Computed values

formula, case, method, remark, result
reaction Ir(C2H4)2(acac)* → Ir(C2H4)(acac)* + C2H4* on Ir(211) precovered with 7.7 NH per nm², "1.82 nm² cell, acac: acetylacetonate", harmonic transition-state theory on rev-vdW-DF2, "this method missed its lab check on clean surfaces' barriers; the barrier may be far too high, as the path may not begin at the reactant's lowest pose; may be too fast, as any rise to the separated fragments isn't counted", log10 of the forward rate constant in s⁻¹ (200 °C) 6.5; log10 of the forward rate constant in s⁻¹ (300 °C) 7.8; log10 of the forward rate constant in s⁻¹ (400 °C) 8.7
Al(N(CH3)2)3* + NiCl2* → Al(N(CH3)2)3Cl* + NiCl* on the Al-terminated Ni2Al3(10-11) surface, -, harmonic transition-state theory on rev-vdW-DF2, this method missed its lab check on barriers, "log10 of the forward rate constant in s⁻¹ (200 °C, per site at unit coverages) -1.0; log10 of the forward rate constant in s⁻¹ (300 °C, per site at unit coverages) 1.2; log10 of the forward rate constant in s⁻¹ (400 °C, per site at unit coverages) 2.7; log10 of the backward rate constant in s⁻¹ (300 °C, per site at unit coverages) 5.1"
reaction CpH* → (Cp)* + H* on Si-terminated HfSi(210) (axes b < c < a), -, harmonic transition-state theory on rev-vdW-DF2, this method missed its lab check on barriers; the saddle is mainly another motion than the bond's breaking, "log10 of the forward rate constant in s⁻¹ (200 °C) 9.2; log10 of the forward rate constant in s⁻¹ (300 °C) 9.9; log10 of the forward rate constant in s⁻¹ (400 °C) 10.4; log10 of the backward rate constant in s⁻¹ (300 °C, per site at unit coverages) 3.0; log10 of the reaction probability per collision from the gas (300 °C) 0.0"
the reaction Ni(EtCp)2* → Ni(EtCp)* + (EtCp)* on Ni/Si-terminated NiSi(111) precovered with 5.2 Cl per nm², 1.54 nm² cell, harmonic transition-state theory on r²SCAN+rVV10//rev-vdW-DF2, "the same calculation in rev-vdW-DF2 missed its lab check on clean surfaces' barriers; the layer rearranges into a higher form than its reference, and a lower one may exist; the search may have missed a lower arrangement of the layer; a lower path may have been missed; DFT didn't follow the whole path; the saddle is mainly another motion than the bond's breaking; may be too fast, as any rise to the separated fragments isn't counted", log10 of the forward rate constant in s⁻¹ (200 °C) 3.2; log10 of the forward rate constant in s⁻¹ (300 °C) 4.8; log10 of the forward rate constant in s⁻¹ (400 °C) 5.9
"step Mo(CO)4* → Mo(CO)3* + CO* on the tetragonal polymorph of MoSi2, (110) facet, Mo/Si-terminated", -, harmonic transition-state theory on optB88-vdW//rev-vdW-DF2, the same calculation in rev-vdW-DF2 missed its lab check on barriers; a ligand is bound by another atom than usual, log10 of the forward rate constant in s⁻¹ (200 °C) 11.5; log10 of the forward rate constant in s⁻¹ (300 °C) 11.9; log10 of the forward rate constant in s⁻¹ (400 °C) 12.2
CpRu(CO)2(C2H5)(ads) → CpRu(CO)2(CHCH3)(ads) + H(ads) on Ru(10-15) at a C2H5 precoverage of 4.1 nm⁻², surface cell area 1.69 nm², harmonic transition-state theory on optB88-vdW//rev-vdW-DF2, "the same calculation in rev-vdW-DF2 missed its lab check on clean surfaces' barriers; may be too fast, as any rise to the separated fragments isn't counted", log10 of the forward rate constant in s⁻¹ (200 °C) 12.8; log10 of the forward rate constant in s⁻¹ (300 °C) 12.9; log10 of the forward rate constant in s⁻¹ (400 °C) 12.9
reaction Al(N(CH3)2)2(CH3O)* → Al(N(CH3)2)2* + CH3O* on Al-terminated D023-ZrAl3(110), -, harmonic transition-state theory on r²SCAN+rVV10//rev-vdW-DF2, the same calculation in rev-vdW-DF2 missed its lab check on barriers, "log10 of the forward rate constant in s⁻¹ (200 °C) 4.8; log10 of the forward rate constant in s⁻¹ (300 °C) 6.4; log10 of the forward rate constant in s⁻¹ (400 °C) 7.5; log10 of the backward rate constant in s⁻¹ (300 °C, per site at unit coverages) 6.4; log10 of the reaction probability per collision from the gas (300 °C) 0.0"
AlHCl* → AlCl* + H* on Al/Cu-terminated η2-CuAl(001) (axes b < c < a), -, harmonic transition-state theory on rev-vdW-DF2, this method missed its lab check on barriers, "log10 of the forward rate constant in s⁻¹ (200 °C) 5.6; log10 of the forward rate constant in s⁻¹ (300 °C) 6.9; log10 of the forward rate constant in s⁻¹ (400 °C) 7.8; log10 of the backward rate constant in s⁻¹ (300 °C, per site at unit coverages) 8.6"
RhCl(CO)2* → Rh(CO)2* + Cl* on Rh(211) precovered with 7.5 CH3/nm², surface cell area 1.07 nm², harmonic transition-state theory on r²SCAN+rVV10//rev-vdW-DF2, "the same calculation in rev-vdW-DF2 missed its lab check on clean surfaces' barriers; the layer rearranges into a higher form than its reference, and a lower one may exist; the barrier may be too high, as the path starts above the reactants' lowest state; the saddle has no imaginary mode on a rigid slab; the slab's lower magnetic state isn't used; may be too fast, as any rise to the separated fragments isn't counted", log10 of the forward rate constant in s⁻¹ (200 °C) 8.4; log10 of the forward rate constant in s⁻¹ (300 °C) 9.1; log10 of the forward rate constant in s⁻¹ (400 °C) 9.6
reaction Sc(MeCp)* → Sc(cyclo[C(CH2)CHCHCHCH])* + H* on Sc/Si-terminated ScSi(010) (axes c < a < b), -, harmonic transition-state theory on optB88-vdW//rev-vdW-DF2, "the same calculation in rev-vdW-DF2 missed its lab check on barriers; the barrier may be too low, as DFT didn't follow the whole path", "log10 of the forward rate constant in s⁻¹ (200 °C) 8.6; log10 of the forward rate constant in s⁻¹ (300 °C) 9.3; log10 of the forward rate constant in s⁻¹ (400 °C) 9.7; log10 of the backward rate constant in s⁻¹ (300 °C, per site at unit coverages) 5.5"
reaction Ti(CH3CH(CH2)CH3)CpCl2* → TiCpCl2* + CH3CH(CH2)CH3* on Al-terminated Al3Ti(110), -, harmonic transition-state theory on rev-vdW-DF2, "this method missed its lab check on barriers; an adsorbate's ring lies on the surface, and has nearly left its metal; the saddle is mainly another motion than the bond's breaking", log10 of the forward rate constant in s⁻¹ (200 °C) 5.7; log10 of the forward rate constant in s⁻¹ (300 °C) 7.0; log10 of the forward rate constant in s⁻¹ (400 °C) 7.9
the reaction cyclo[CCCH2CHCHCHCHCH2]* → cyclo[CCCH2CHCHCHCHCH]* + H* on Al/Cu-terminated θ-CuAl2(101), -, harmonic transition-state theory on rev-vdW-DF2, this method missed its lab check on barriers, "log10 of the forward rate constant in s⁻¹ (200 °C) 3.6; log10 of the forward rate constant in s⁻¹ (300 °C) 5.4; log10 of the forward rate constant in s⁻¹ (400 °C) 6.7; log10 of the backward rate constant in s⁻¹ (300 °C, per site at unit coverages) 2.2"
reaction Ir(cyclo[CCH2CH2CHCHCH2CH2CH])(EtCp)* → Ir(EtCp)* + cyclo[CCH2CH2CHCHCH2CH2CH]* on Si-terminated IrSi(011) (axes b < a < c), -, harmonic transition-state theory on RPBE//rev-vdW-DF2, "the barrier may be far too high, as the path may not begin at the reactant's lowest pose", "log10 of the forward rate constant in s⁻¹ (200 °C) 1.2; log10 of the forward rate constant in s⁻¹ (300 °C) 3.4; log10 of the forward rate constant in s⁻¹ (400 °C) 4.9; log10 of the backward rate constant in s⁻¹ (300 °C, per site at unit coverages) -7.1"
reaction Hf(CpH)(NH2)Cl2* → Hf(CpH)Cl2* + NH2* on Hf/N-terminated HfN(100), -, harmonic transition-state theory on RPBE//rev-vdW-DF2, -, "log10 of the forward rate constant in s⁻¹ (200 °C) 4.9; log10 of the forward rate constant in s⁻¹ (300 °C) 6.3; log10 of the forward rate constant in s⁻¹ (400 °C) 7.3; log10 of the backward rate constant in s⁻¹ (300 °C, per site at unit coverages) 9.6"
decomposition of surface-bound CH3N(C)CH2C(CH3)O to surface-bound CH3N(C)CH2C(CH2)O and hydrogen adatom on Ni(111), -, harmonic transition-state theory on rev-vdW-DF2, this method missed its lab check on barriers, "log10 of the forward rate constant in s⁻¹ (200 °C) 8.9; log10 of the forward rate constant in s⁻¹ (300 °C) 9.6; log10 of the forward rate constant in s⁻¹ (400 °C) 10.1; log10 of the backward rate constant in s⁻¹ (300 °C, per site at unit coverages) 5.2"
the reaction CH3CCHCCH3* → CH3CCHCCH2* + H* on Co/Si-terminated CoSi2(110), -, harmonic transition-state theory on rev-vdW-DF2, this method missed its lab check on barriers, "log10 of the forward rate constant in s⁻¹ (200 °C) 2.9; log10 of the forward rate constant in s⁻¹ (300 °C) 4.6; log10 of the forward rate constant in s⁻¹ (400 °C) 5.8; log10 of the backward rate constant in s⁻¹ (300 °C, per site at unit coverages) 7.1"
Si3H8(ads) → SiH3SiH2(ads) + SiH3(ads) on the Si-terminated (110) surface of Mo3Si at a CO precoverage of 3.0 nm⁻², surface cell area 1.35 nm², harmonic transition-state theory on rev-vdW-DF2, this method missed its lab check on clean surfaces' barriers; it may split as it lands, log10 of the forward rate constant in s⁻¹ (200 °C) 7.8; log10 of the forward rate constant in s⁻¹ (300 °C) 8.7; log10 of the forward rate constant in s⁻¹ (400 °C) 9.4
SiF2I* → SiF2* + I* on Si/Ti-terminated Ti5Si3(0001), -, harmonic transition-state theory on rev-vdW-DF2, "this method missed its lab check on barriers; the program warned about an electronic state; the barrier may be far too high, as the top wasn't joined to the reactant; no saddle, as the path falls straight to the products", "log10 of the forward rate constant in s⁻¹ (200 °C) 5.2; log10 of the forward rate constant in s⁻¹ (300 °C) 6.4; log10 of the forward rate constant in s⁻¹ (400 °C) 7.3; log10 of the backward rate constant in s⁻¹ (300 °C, per site at unit coverages) -5.0"
the reaction HCOOH* → HCOO* + H* on Mo(321) precovered with 1.2 PhEt per nm², "1.67 nm² cell, PhEt: ethylbenzene", harmonic transition-state theory on RPBE//rev-vdW-DF2, -, "log10 of the forward rate constant in s⁻¹ (200 °C) 8.0; log10 of the forward rate constant in s⁻¹ (300 °C) 8.8; log10 of the forward rate constant in s⁻¹ (400 °C) 9.4; log10 of the backward rate constant in s⁻¹ (300 °C, per site at unit coverages) -5.7"
elementary step CHCHCH* + * → C2H2* + CH* on Pt(111), -, harmonic transition-state theory on r²SCAN+rVV10//rev-vdW-DF2, the same calculation in rev-vdW-DF2 missed its lab check on barriers, "log10 of the forward rate constant in s⁻¹ (200 °C) 1.9; log10 of the forward rate constant in s⁻¹ (300 °C) 3.9; log10 of the forward rate constant in s⁻¹ (400 °C) 5.3; log10 of the backward rate constant in s⁻¹ (300 °C, per site at unit coverages) -1.6"
reaction Al(CH3)2Cl* → Al(CH3)Cl* + CH3* on Al/Co-terminated CoAl(110) precovered with 6.6 Cl per nm², surface cell area 0.91 nm², harmonic transition-state theory on rev-vdW-DF2, "this method missed its lab check on clean surfaces' barriers; an adsorbed state may be short-lived; the program warned about an electronic state; the layer rearranges into a higher form than its reference, and a lower one may exist; may be too fast, as any rise to the separated fragments isn't counted", log10 of the forward rate constant in s⁻¹ (200 °C) 9.2; log10 of the forward rate constant in s⁻¹ (300 °C) 9.7; log10 of the forward rate constant in s⁻¹ (400 °C) 10.1
SiH2Cl2* → SiHCl2* + H* reaction on Ru-precovered (16.5 Ru/nm²) RuSi(110) of CsCl type with Ru/Si termination, surface cell area 0.97 nm², harmonic transition-state theory on rev-vdW-DF2, this method missed its lab check on clean surfaces' barriers; the program warned about an electronic state; an adsorbed state may be short-lived; it may split as it lands; the surface itself rearranges; no saddle was found on the path; further bonds break past the saddle, log10 of the forward rate constant in s⁻¹ (200 °C) 12.3; log10 of the forward rate constant in s⁻¹ (300 °C) 12.6; log10 of the forward rate constant in s⁻¹ (400 °C) 12.8
reaction Zr(CH3)2Cp2* + H* → Zr(CH3)Cp2* + CH4* on Si-terminated ZrSi2(021) (axes c < a < b), -, harmonic transition-state theory on RPBE//rev-vdW-DF2, -, "log10 of the forward rate constant in s⁻¹ (200 °C, per site at unit coverages) -4.3; log10 of the forward rate constant in s⁻¹ (300 °C, per site at unit coverages) -1.3; log10 of the forward rate constant in s⁻¹ (400 °C, per site at unit coverages) 0.8; log10 of the backward rate constant in s⁻¹ (300 °C, per site at unit coverages) -4.6"
Si3H8(ads) → SiH3SiH2(ads) + SiH3(ads) on Si-terminated WSi2(112) (tetragonal phase) precovered with 8.0×10¹⁴ Cl atoms/cm², surface cell area 1.24 nm², harmonic transition-state theory on r²SCAN+rVV10//rev-vdW-DF2, "the same calculation in rev-vdW-DF2 missed its lab check on clean surfaces' barriers; the surface itself rearranges; the layer rearranges into a lower form than its reference; the layer has a lower arrangement that the search missed; counts from the reactant's rearranged layer; the top may be too high, as its layer is in a higher form than the reactant's; may include a further rebuilding of the surface", log10 of the forward rate constant in s⁻¹ (200 °C) -12.1; log10 of the forward rate constant in s⁻¹ (300 °C) -8.1; log10 of the forward rate constant in s⁻¹ (400 °C) -5.4
the reaction Ni(tmeda)(CH3)Cl* + H* → Ni(tmeda)Cl* + CH4* on Al-terminated NiAl(100), tmeda: tetramethylethylenediamine, harmonic transition-state theory on RPBE//rev-vdW-DF2, a bond is so stretched that an adsorbate may be little more than its pieces, "log10 of the forward rate constant in s⁻¹ (200 °C, per site at unit coverages) -4.8; log10 of the forward rate constant in s⁻¹ (300 °C, per site at unit coverages) -2.0; log10 of the forward rate constant in s⁻¹ (400 °C, per site at unit coverages) 0.0"